Compound, Space group, Case, Method, Remark, Result, experiment
orthorhombic Ir2Si, Pnma, -, r2SCAN, -, density 16.98 g/cm3; decomposition energy (negative if stable) 75 meV/atom; atomization energy per atom 6.80 eV atom⁻¹; DOS at the Fermi level 0.45 per eV per atom, density = 17.066 g/cm³ (X-ray)
hexagonal Al3Ca, P6_3/mmc, -, r2SCAN+rVV10, -, formation energy from the elements -0.2 eV atom⁻¹, -
monoclinic CoN48W31, Cm, -, r2SCAN, -, magnetization M 0.0 μ_B/atom, -
AlSb3, P63mc, (11-20) surface, r2SCAN+rVV10, -, surface energy σ 0.2 J/m², -
Gd2Pt, Pnma, -, r2SCAN, the magnetic order is undecided, largest atom-resolved magnetic moment 7.18 μ_B; volume magnetization μ_0M 2.30 T; Fermi-level spin polarization magnitude 15 %; FM stabilisation energy against the most favourable competing order 3 meV per magnetic atom, -
orthorhombic AgO4S, Pnma, "(110) surface, on: cation", r2SCAN, -, adsorption energy E_ads of H2O on a surface metal or metalloid cation -0.78 eV; adsorption energy E_ads of NH3 on a surface metal or metalloid cation -1.38 eV; cation-site adsorption energy of H2O relative to that of NH3 0.60 eV, -
cubic Cu2NSc3Zn, Fd-3m, -, PBEsol, -, magnetization M 0.0 μ_B/atom, -
tetragonal AlOs2Re2V3W2, I4/mmm, (100) surface, r2SCAN, -, workfunction 4.9 eV, -